* monoclinic (P21/c) HfO₂ with Y on 12.5% and Ce on 6.25% of cation sites and compensating vacancies on 3.12% of O sites, fully relaxed, single Hf₂₆Y₄Ce₂O₆₂ SQS: PBEsol (remark: not checked against measurements; the polar phase is strongly distorted) total energy difference with respect to the polar Pca2_1 polymorph -8.5 meV per formula unit
* tetragonal (P42/nmc) HfO2 with Ba on 3.12% of the cation sites and compensating vacancies on 1.56% of the O sites, stress-free, one quasi-random Hf31BaO63 cell: PBEsol (remark: the same calculation in r2SCAN+rVV10 missed its lab check; the tetragonal cell is distorted, and is tetragonal only on average) total energy difference with respect to the polar Pca2_1 polymorph 49.7 meV per formula unit
* Hf₀.₂₅Zr₀.₇₅O₂ in the antipolar Pbca structure with a cation-site Ge doping level of 6.25%, fully relaxed, single Zr₂₃Hf₇Ge₂O₆₄ SQS: LDA (remark: not checked against measurements) total energy difference with respect to the polar Pca2_1 polymorph 5.7 meV per formula unit
* P42/nmc-phase ZrO₂ whose cation sites are 3.12% Ca and whose O sites are 1.56% vacant, the vacancies compensating the dopant, fully relaxed, single Zr₃₁CaO₆₃ SQS: r2SCAN (remark: the same calculation in r2SCAN+rVV10 missed its lab check) total energy difference with respect to the polar Pca2_1 polymorph 18.8 meV per formula unit